{"compound": "Ti2Nb2C3(001) slab", "space_group": "C2/m, No. 12", "system": "10.5 Å thick layer", "method": "r2SCAN", "workfunction [eV]": 3.4}
{"compound": "Zr2O", "space_group": "P-31m, No. 162", "system": "neutral oxygen vacancy (site 2 of 2), 27-atom supercell", "method": "PBEsol", "remark": "doubtful: the average over energy may be far from the value at the Fermi level itself, and can even change the other way", "DOS near EF (about ±0.4 eV) [states/eV per atom]": 0.551}
{"compound": "tetragonal VIr", "system": "arsenic substitutional on iridium, 1 in every 16 substituted", "method": "r2SCAN", "DOS near EF (about ±0.4 eV) [states/eV per atom]": 0.925}
{"compound": "Hf2In5", "system": "(100) slab, approximately 10 Å thick, with Mg on the outermost In sites", "method": "HSE06", "DOS near EF (about ±0.2 eV) [states/eV per atom]": 0.718}
{"compound": "CdAl4P4Se", "space_group": "R3m, No. 160", "system": "neutral phosphorus vacancy (site 3 of 4), 40-atom supercell, referenced to the pure elements", "method": "r2SCAN", "defect formation energy [eV]": 4.6}
{"compound": "RbKC2", "space_group": "Pnma", "system": "(010) surface, 5.7 Å film", "method": "SCAN+rVV10", "remark": "doubtful: it includes the strain energy of another functional's geometry", "specific surface energy [J/m²]": 0.3}
{"compound": "CoNi3Cu2", "space_group": "Pmn21", "system": "(100) surface, 3.7 Å film", "method": "HSE06", "remark": "doubtful", "workfunction [eV]": 4.3}
{"compound": "Y5HfP6", "space_group": "C2/m, No. 12", "system": "arsenic substitutional on phosphorus (site 1 of 2), 1 in every 18 substituted", "method": "PBEsol", "DOS near EF (about ±0.4 eV) [states/eV per atom]": 0.193}
{"compound": "MgCd4S3Se2", "space_group": "Cm, No. 8", "system": "lithium substitutional on cadmium (next to 4 Se), 1 in every 12 substituted", "method": "r2SCAN+rVV10", "calculated widest gap in the density of states around EF [eV]": 1.465, "calculated energy gap between occupied and unoccupied states [eV]": 0.000}
{"compound": "H2Cd2O3", "space_group": "P-3m1", "method": "HISS", "calculated VBM–CBM gap [eV]": 3.1}
{"compound": "Pd8InAl2", "space_group": "P-1", "system": "neutral Pd vacancy (next to 1 Al, 2 In and 9 Pd), 33-atom cell, from the pure elements", "method": "PBEsol", "defect formation energy [eV]": 1.6}
{"compound": "Al5P4As", "space_group": "Cm", "system": "neutral F interstitial, 50-atom cell, from the pure elements", "method": "r2SCAN", "defect formation energy [eV]": -2.1}
{"compound": "TaSn2S3Se3", "space_group": "P3m1, No. 156", "method": "r2SCAN", "DOS near EF (about ±0.4 eV) [states/eV per atom]": 0.232}
{"compound": "PbCdI4", "space_group": "C2/m, No. 12", "system": "bismuth substitutional on cadmium, 1 in every 6 substituted", "method": "rVV10", "remark": "doubtful", "ΔE_sub [eV]": 1.4}
{"compound": "stannite-type Cu2ZnGeTe4", "system": "lead substitutional on germanium, 1 in every 4 substituted", "method": "BEEF-vdW", "ΔE_sub [eV]": 0.2}
{"compound": "Ba3CaAu", "space_group": "Pm-3m, No. 221", "system": "neutral calcium vacancy, 35-atom supercell, referenced to the pure elements", "method": "PBEsol", "defect formation energy [eV]": 0.5}
{"compound": "NaCuMnSe2", "space_group": "Cm, No. 8", "method": "BLYP", "largest atomic spin magnetic moment [μB]": 4.136}
{"compound": "CsRbNbVN4", "space_group": "F-43m", "method": "HSE06", "polycrystalline longitudinal sound velocity [km s⁻¹]": 6.077, "transverse elastic wave velocity in the polycrystal [km s⁻¹]": 2.968, "θD from the mean sound velocity [K]": 369.2}
{"compound": "γ′-TaCo3", "system": "arsenic substitutional on tantalum, 1 in every 8 substituted", "method": "r2SCAN", "unit cell dimension a [Å]": 3.589, "average bond length at the dopant site (12 nearest neighbors) [Å]": 2.509, "change in average atomic volume [%]": -0.922}
{"compound": "Mg2Pd3Cu3", "space_group": "Pmmm, No. 47", "system": "neutral copper vacancy (next to 4 Cu, 4 Mg and 4 Pd), 32-atom supercell", "method": "HSE06", "DOS near EF (about ±0.4 eV) [states/eV per atom]": 0.201}
{"compound": "BaCuBiAs(100) slab", "space_group": "P4/nmm, No. 129", "system": "8.7 Å thick layer", "method": "PBEsol", "avg. NN distance rNN [Å]": 2.733, "slab thickness between the outermost nuclei [Å]": 6.691, "minimum nearest-neighbour distance [Å]": 2.330}
{"compound": "lambda-MnO2", "system": "iron substitutional on manganese, 1 in every 8 substituted", "method": "PBEsol", "remark": "not the ground state", "calculated energy gap between occupied and unoccupied states [eV]": 0.000}
{"compound": "CdI2-type NiO2", "system": "zirconium substitutional on nickel, 1 in every 9 substituted", "method": "MN15-L", "calculated widest gap in the density of states around EF [eV]": 0.876, "calculated energy gap between occupied and unoccupied states [eV]": 0.876}
{"compound": "TaPd6Cu5(010) slab", "space_group": "Cmmm, No. 65", "system": "17.6 Å thick layer", "method": "r2SCAN+SOC", "DOS near EF (about ±0.2 eV) [states/eV per atom]": 0.307}
{"compound": "CaCrMnP2", "space_group": "I-4m2, No. 119", "system": "sodium substitutional on calcium, 1 in every 5 substituted", "method": "MACE-MPA-0 (machine-learned potential)", "remark": "doubtful: it relaxed to a cell whose proportions differ from the given one's by over 8%", "ΔE_sub [eV]": 1.6}
{"compound": "Cs3Rb3Bi2", "space_group": "P3m1, No. 156", "method": "HSE06", "remark": "doubtful", "calculated lowest direct bandgap [eV]": 0.546}
{"compound": "W2VSnS8", "space_group": "Imm2, No. 44", "system": "neutral sulfur vacancy (site 4 of 4), 24-atom supercell, referenced to the pure elements", "method": "r2SCAN", "remark": "doubtful: it includes the strain energy of another functional's geometry", "defect formation energy [eV]": -0.6}
{"compound": "BaMgCuAs2", "space_group": "I-4m2", "system": "(100) surface, 6.3 Å film", "method": "r2SCAN", "specific surface energy [J/m²]": 0.9}
{"compound": "Nb2Zn3Ga", "space_group": "R-3m, No. 166", "system": "neutral gallium-on-niobium antisite, 24-atom supercell, referenced to the pure elements", "method": "PET-OMAD-S (machine-learned potential)", "defect formation energy [eV]": 1.6}
{"compound": "Pd2Ag5", "space_group": "P-1, No. 2", "system": "neutral silver vacancy (next to 6 Ag and 6 Pd), 28-atom supercell", "method": "BEEF-vdW", "DOS near EF (about ±0.4 eV) [states/eV per atom]": 0.290}
{"compound": "Pd3Ni", "space_group": "I4/mmm, No. 139", "system": "manganese substitutional on nickel, 1 in every 8 substituted", "method": "PBEsol", "ΔE_sub [eV]": -0.8}
{"compound": "L21 TiPd2Al(110) slab", "system": "6.6 Å thick layer", "method": "r2SCAN", "calculated VBM–CBM gap [eV]": 0.0}